Computed values

transition-state theory on r2SCAN+rVV10 gives a single W adatom on Cu(111) with Ni in a quarter of its top layer (remark: not checked against measurements; the added element's arrangement is assumed; the prefactor is assumed, and may be tenfold off) a Γ_ex per path for adatom exchange with a surface atom at 25 °C of 5.3e-05 s⁻¹, a Γ_ex per path for adatom exchange with a surface atom at 100 °C of 0.11 s⁻¹, a Γ_ex per path for adatom exchange with a surface atom at 250 °C of 660 s⁻¹ and a Γ_ex per path for adatom exchange with a surface atom at 400 °C of 83000 s⁻¹.

transition-state theory on PBEsol with r2SCAN+rVV10's prefactor predicts that Sn/Au(111) (single adatom) (remark: the same calculation in r2SCAN+rVV10 missed its lab check on barriers; the prefactor is assumed, and may be tenfold off) has a Γ_ex per path for adatom exchange with a surface atom at 25 °C of 1.4 s⁻¹, a Γ_ex per path for adatom exchange with a surface atom at 100 °C of 370 s⁻¹, a Γ_ex per path for adatom exchange with a surface atom at 250 °C of 220000 s⁻¹ and a Γ_ex per path for adatom exchange with a surface atom at 400 °C of 7.6e+06 s⁻¹.

transition-state theory on r2SCAN+rVV10 with PBEsol's prefactor gives Zn/Rh(110) (single adatom) (remark: this method missed its lab check on barriers; the slab's magnetism may be an artefact; the prefactor is assumed, and may be tenfold off) a Γ_ex per path for adatom exchange with a surface atom at 25 °C of 1.5 s⁻¹, a Γ_ex per path for adatom exchange with a surface atom at 100 °C of 420 s⁻¹, a Γ_ex per path for adatom exchange with a surface atom at 250 °C of 250000 s⁻¹ and a Γ_ex per path for adatom exchange with a surface atom at 400 °C of 8.9e+06 s⁻¹.

transition-state theory on PBEsol with r2SCAN+rVV10's prefactor predicts that a single Cu adatom on the Cu/Al(111) surface alloy with 25% Cu in the top layer (remark: not checked against measurements; the adatom is partly embedded, or the surface buckles under it; the added element's arrangement is assumed; the prefactor is assumed, and may be tenfold off) has a Γ_ex per path for adatom exchange with a surface atom at 25 °C of 2.3e+07 s⁻¹, a Γ_ex per path for adatom exchange with a surface atom at 100 °C of 2.6e+08 s⁻¹, a Γ_ex per path for adatom exchange with a surface atom at 250 °C of 4.3e+09 s⁻¹ and a Γ_ex per path for adatom exchange with a surface atom at 400 °C of 2e+10 s⁻¹.